Simulation summary

harmonic transition-state theory on rev-vdW-DF2 gives the fragmentation of adsorbed CH$_2$C(C)CH$_2$ into CH$_2$CC and CH$_2$ adspecies on Al-terminated Ni$_2$Al$_3$(10$\bar{1}$1) (remark: this method missed its lab check on barriers) a 200 °C forward rate constant, log10(k/s⁻¹) of -1.8, a 300 °C forward rate constant, log10(k/s⁻¹) of 1.0, a 400 °C forward rate constant, log10(k/s⁻¹) of 2.9 and a log10 k$_b$ (s⁻¹ per site, unit coverages) at 300 °C of 2.7. DFT (LDA) gives Al-doped rutile TiO$_2$ with 2 Al replacing Ti and 1 O vacancy per 8 formula units (most stable configuration found, (101)-oriented film pseudomorphic on MoO$_2$, P1 symmetry) (remark: not checked against measurements; the film keeps a shear from its dopants' order) an in-plane film strain due to the basal lattice mismatch (positive if tensile) of 6.89 % and an in-plane strain imposed via lattice parameter c (positive = tensile) of -5.78 %. rev-vdW-DF2//r2SCAN+rVV10 gives the reaction O-InMe2* + glycol → O-InMe(OCH2CH2OH)* + CH4 (co-reactant's ligand exchange; following O-H* + InMe3 → O-InMe2* + CH4; the grafted In is bonded to one O and one OH of the surface) on (101) face of α-cristobalite (SiO$_2$) bearing 4.9 single silanols (≡Si–OH) per square nanometre (calculated in a cell of 1.63 square nanometers) (remark: not checked against measurements; includes a rearrangement of the surface) an E(pre-reaction complex) − E(surface) − E(gas-phase reactant) of -1.11 eV. rev-vdW-DF2 gives the band of the rock of CH3 bonded to N (mixed with the umbrella of CH3 bonded to Si; the higher in wavenumber of 2 such; one mode per cell) at the reacting site after the step SiMe3(NMe2) → SiMe3* + NMe2* on bare GaAs(110) surface (cell covering 1.4 square nanometres) (remark: not checked against measurements; the product may have lower forms) an IR intensity per cell with the field normal to the surface of 2.1 km/mol.